* bare In0.5Ga0.5As(110), O atom (bonded to H and C) of intact adsorbed HCOOH, coverage 0.69 per nm²: r²SCAN ΔSCF on r²SCAN+rVV10 geometries (remark: not checked against measurements; the alloy is an ordered stand-in) initial-state O 1s core-level shift vs. O bonded to H and C in gas-phase HCOOH 0.93 eV
* reaction Ir(cyclo[CCH2CH2CHCHCH2CH2CH])(MeCp)* → Ir(MeCp)* + cyclo[CCH2CH2CHCHCH2CH2CH]* on Ir(100): RPBE//rev-vdW-DF2 (remark: this method puts whole depositions too far uphill; an adsorbate's ring lies on the surface, and has nearly left its metal) reaction energy E_rxn, non-interacting separate adsorbates -0.82 eV
* gas-phase dissociative electron attachment e⁻ + TiCl3(OEt) → TiCl2(OEt) + Cl⁻: CCSD(T)//ωB97X-D3(BJ) (remark: not checked against measurements; some of this molecule's thresholds have a large triples correction) thermochemical threshold at 0 K 0.60 eV
* threefold-coordinated Si with back bonds to one Ge, one O and one Si near the interface of HfO2/SiO2 on Si-strained Si0.5Ge0.5(001), 0.4 Å into the Si0.5Ge0.5 from interface 4, the lower (001) face of Si0.5Ge0.5 against SiO2, total charge 0, reaction: Si-H + H2O → Si-OH + H2: r²SCAN+rVV10 + transition-state theory with a kT/h prefactor (remark: one path at one site in one model; not checked against measurements) log₁₀ of the forward reaction rate (s⁻¹) including zero-point energy at 125 °C -15.7, log₁₀ of the forward reaction rate (s⁻¹) including zero-point energy at 400 °C -3.8